Simulation summary

Calculations on the reaction MoOBr2* → MoBr2* + O* on Mo(110) with harmonic transition-state theory on optB88-vdW//rev-vdW-DF2 (remark: the same calculation in rev-vdW-DF2 missed its lab check on barriers; the saddle has no imaginary mode on a rigid slab; the barrier may be too low, as DFT didn't follow the whole path) yield a log10 of the forward rate constant in s⁻¹ at 200 °C of 12.3, a log10 of the forward rate constant in s⁻¹ at 300 °C of 12.3, a log10 of the forward rate constant in s⁻¹ at 400 °C of 12.2 and a base-10 logarithm of the per-site reverse rate constant in s⁻¹ at 300 °C and unit coverages of 5.7. Calculations on the reaction SiBr3I* → SiBr3* + I* on Si-terminated ZrSi2(021) (axes c < a < b) with harmonic transition-state theory on RPBE//rev-vdW-DF2 (remark: the saddle is mainly another motion than the bond's breaking; the reactant is unbound in this method, so this means little) yield a log10 of the forward rate constant in s⁻¹ at 200 °C of 10.5, a log10 of the forward rate constant in s⁻¹ at 300 °C of 10.8 and a log10 of the forward rate constant in s⁻¹ at 400 °C of 11.0. With harmonic transition-state theory on RPBE//rev-vdW-DF2, we obtain for the reaction CO2* → CO* + O* on Al/Ni-terminated NiAl(110) precovered with 8.5 CO per nm² (simulation cell of 0.94 nm² in the surface plane) (remark: the surface itself rearranges; the reactant is unbound in this method, so this means little) a log10 of the forward rate constant in s⁻¹ at 200 °C of -7.6, a log10 of the forward rate constant in s⁻¹ at 300 °C of -4.4 and a log10 of the forward rate constant in s⁻¹ at 400 °C of -2.1. Calculations on the reaction Mo(N(CH3)2)4(NH2)* → Mo(HN(CH3)2)(N(CH3)2)3(NH)* on Mo/N-terminated β-Mo2N(001) with harmonic transition-state theory on RPBE//rev-vdW-DF2 yield a log10 of the forward rate constant in s⁻¹ at 200 °C of 0.1, a log10 of the forward rate constant in s⁻¹ at 300 °C of 2.3, a log10 of the forward rate constant in s⁻¹ at 400 °C of 3.8 and a lg(k_rev/s⁻¹) at 300 °C of -0.6. Calculations on the reaction Ru(Me-amd)2* + H* → Ru(Me-amd)* + HMe-amd* on Ru(10-11) (HMe-amd: N,N'-dimethylacetamidine, Me-amd: N,N'-dimethylacetamidinate) with harmonic transition-state theory on RPBE//rev-vdW-DF2 (remark: the saddle is only one stage's, and another may be higher; DFT didn't follow the whole path) yield a log₁₀(k1/s⁻¹), forward step, per site with θ = 1 for each adsorbed reactant, T = 200 °C of -9.3, a log₁₀(k1/s⁻¹), forward step, per site with θ = 1 for each adsorbed reactant, T = 300 °C of -5.1, a log₁₀(k1/s⁻¹), forward step, per site with θ = 1 for each adsorbed reactant, T = 400 °C of -2.2 and a base-10 logarithm of the per-site reverse rate constant in s⁻¹ at 300 °C and unit coverages of -2.7. Calculations on the reaction CCHNCC* → CCHNC* + C* on Ni(111) with harmonic transition-state theory on optB88-vdW//rev-vdW-DF2 (remark: the same calculation in rev-vdW-DF2 missed its lab check on barriers) yield a log10 of the forward rate constant in s⁻¹ at 200 °C of -1.6, a log10 of the forward rate constant in s⁻¹ at 300 °C of 0.9, a log10 of the forward rate constant in s⁻¹ at 400 °C of 2.7 and a base-10 logarithm of the per-site reverse rate constant in s⁻¹ at 300 °C and unit coverages of 4.1. Calculations on the reaction Rh(Cp)* + H* → Rh* + CpH* on Rh(111) with harmonic transition-state theory on r2SCAN+rVV10//rev-vdW-DF2 (remark: the same calculation in rev-vdW-DF2 missed its lab check on barriers; the path may rise further; a lower path, on which other bonds change too, may exist; only an estimate, as no saddle converged; the slab's lower magnetic state isn't used) yield a log₁₀(k1/s⁻¹), forward step, per site with θ = 1 for each adsorbed reactant, T = 200 °C of -5.4, a log₁₀(k1/s⁻¹), forward step, per site with θ = 1 for each adsorbed reactant, T = 300 °C of -2.1, a log₁₀(k1/s⁻¹), forward step, per site with θ = 1 for each adsorbed reactant, T = 400 °C of 0.2 and a base-10 logarithm of the per-site reverse rate constant in s⁻¹ at 300 °C and unit coverages of 6.2. With harmonic transition-state theory on rev-vdW-DF2, we obtain for the reaction Ta(NH2)(Cp)* → Ta(Cp)* + NH2* on N-terminated ε-TaN(10-11) (remark: this method missed its lab check on barriers) a log10 of the forward rate constant in s⁻¹ at 200 °C of 7.4, a log10 of the forward rate constant in s⁻¹ at 300 °C of 8.5, a log10 of the forward rate constant in s⁻¹ at 400 °C of 9.2 and a base-10 logarithm of the per-site reverse rate constant in s⁻¹ at 300 °C and unit coverages of 5.1.